Computed values

Formula, Space group, System, Theory, Remark, Result, expt.
Ba2ZnN2, I4/mmm, -, r2SCAN, -, density 5.43 g/cm3; E_hull (compound itself excluded from the hull) -55 meV atom⁻¹; atomisation energy per atom 3.64 eV/atom, -
Rh2NiO4(101) surface, No. 227, on: cation, r2SCAN+U, with the H2O split, adsorption energy E_ads of H2O on a surface metal or metalloid cation -1.50 eV; cation-site adsorption energy of H2O relative to that of NH3 0.07 eV, -
trippkeite (CuAs2O4), -, -, r2SCAN+U, -, density 4.44 g/cm3; E_hull (compound itself excluded from the hull) -8 meV atom⁻¹, "density = 4.49 g/cm³ (trippkeite, single crystal)"
Y4SrSi3O13, No. 1, -, r2SCAN, -, self-trapped electron level depth 2.31 eV; electron self-trapping energy 0.59 eV; Y-centered electron polaron level depth 2.31 eV, -
ZnY6Ca4Ge6, No. 162, -, r2SCAN, -, theoretical electronic band gap 0.00 eV, -
CuLaBaTe3, No. 62, -, r2SCAN, -, formation energy -1.54 eV/atom, -
ZnGa7Al7PbAs16, C2, (100) surface, r2SCAN, -, surface formation energy 0.91 J m-2, -
L21 ZnCo2Ge, -, -, r2SCAN, -, B_0 187 GPa, -
MoWO6, No. 31, -, HSE06, -, theoretical direct gap E_g^dir 3.64 eV; theoretical energy gap including spin-orbit interaction 2.65 eV, -
WNbS3Cl, No. 156, -, "the study of doping limits (r2SCAN+rVV10, against HSE06's band edges)", -, p-type doping limit relative to the valence band maximum -0.59 eV; n-type doping limit below the conduction band minimum 0.86 eV, -
Bi2Sr4Se, No. 122, -, r2SCAN+rVV10, -, density 5.78 g/cm3; E_hull (compound itself excluded from the hull) 24 meV atom⁻¹; atomisation energy per atom 3.67 eV/atom, -
Pd2Tl2O7, No. 227, -, r2SCAN, -, volume 11.8 Å³/atom, -
LaInAs, P4/nmm, -, r2SCAN+rVV10, -, density 6.45 g/cm3; E_hull (compound itself excluded from the hull) 54 meV atom⁻¹; atomisation energy per atom 4.48 eV/atom; electronic density of states at the Fermi level N(E_F) 0.30 per eV per atom, -
Ti10V2Mo4N15, I4/mmm, -, r2SCAN, -, B_0 302 GPa, -
W2Ga3Ag3O12, No. 230, -, r2SCAN, -, magnetic moment 0.00 μB/atom, -
ZnCo2, No. 96, -, r2SCAN, -, magnetic moment 1.18 μB/atom, -
AlZn2SiPSe4, No. 82, -, HSE06, -, theoretical electronic band gap 2.52 eV, -
Ga10Zn3Ge3P16, No. 218, -, r2SCAN, -, formation energy -0.44 eV/atom, -
SnCd12Hg5Se6S12(010) surface, No. 8, -, r2SCAN+rVV10, perhaps lowered by a distortion, surface formation energy 0.41 J m-2, -
Ba3RaO4, No. 221, -, r2SCAN, -, formation energy -2.69 eV/atom, -
Sr10(O2)(PO4)6, P-3, -, r2SCAN, -, volume 14.1 Å³/atom, -
hexagonal Cu3As, No. 185, -, r2SCAN+rVV10, -, elastic shear modulus 26 GPa; elastic modulus (E) 73 GPa, -
PtPd3Sb4, No. 10, -, OFR2, -, formation energy -0.43 eV/atom, -
OsRuLaSi2(102) surface, No. 129, -, r2SCAN, perhaps lowered by a distortion, surface formation energy 1.57 J m-2, -